According to transition-state theory on ωB97M-V//PBE0-D3(BJ), the gas-phase reaction GeMe3(StBu) → GeMe3(SH) + Me2C=CH2 (remark: not checked against measurements) has a log10(k∞/s⁻¹) at 200 °C of -12.7, a log10(k∞/s⁻¹) at 300 °C of -8.0 and a log10(k∞/s⁻¹) at 400 °C of -4.7.
At the B2GP-PLYP-D3(BJ)//ωB97X-D3(BJ) level, the gas-phase ion-pair formation e⁻ + YH(OMe)2 → YH(OMe)⁺ + OCH3⁻ + e⁻ (remark: not checked against measurements) shows a thermochemical onset at 0 K of 9.19 eV.
According to PBE0-D3(BJ)//ωB97X-D3(BJ), the gas-phase dissociative electron attachment e⁻ + MoCp2Me → MoCp2⁻ + CH3 (remark: not checked against measurements) has a thermochemical onset at 0 K of 1.24 eV.
At the ωB97M(2)//PBE0-D3(BJ) level, the gas-phase reaction WO2Br2 + SiH4 → WO2HBr + SiH3Br (remark: not checked against measurements) shows an enthalpy of activation at 298 K (one step, relative to separated reactants) of 108.4 kJ/mol.
At the HSE06 level, Si_Al-V_Al in alpha-Al2O3 (charge 0, spin 1, about C1 symmetry, nucleus: Al with 6 O at 1.84 to 1.99 Å, 1.87 Å from the atom with the most spin, mean of 2 alike) (remark: the isotropic part lacks core polarization) shows a smallest-magnitude principal value of the ²⁷Al hyperfine tensor of -8.40 MHz, a ²⁷Al principal hyperfine constant Aii (middle in magnitude) of -10.2 MHz and a largest-magnitude principal component of A(²⁷Al) of -10.5 MHz.
According to r2SCAN+rVV10//rev-vdW-DF2, the reaction MoI4* + Si* → MoI3* + SiI* on Si-terminated hexagonal MoSi2(10-11) (remark: this method puts whole depositions too far uphill; the surface itself rearranges) has a reaction energy at infinite separation of the adsorbed species of -0.21 eV.
At the r2SCAN+rVV10 level, one Br atom on free-standing graphene with a six-atom hole (one ring) whose 6 rim atoms are replaced by O (where it lands) (remark: within the noise) shows a largest harmonic wavenumber from the guest-only partial Hessian (sheet frozen) of 83 cm^-1, an ω_harm of the guest (2nd highest mode, fixed sheet) of 32 cm^-1 and a 3rd highest guest harmonic frequency in the rigid-membrane approximation of 31 cm^-1.
According to LDA, layered h-GaN (constrained flat) with 41.7% Sc on the cation sublattice and the dopants restricted to every other c-plane (Ga28Sc20N48 cell at its equilibrium lattice parameters) (remark: not checked against measurements) has an energy relative to the wurtzite phase of 133.3 meV per formula unit.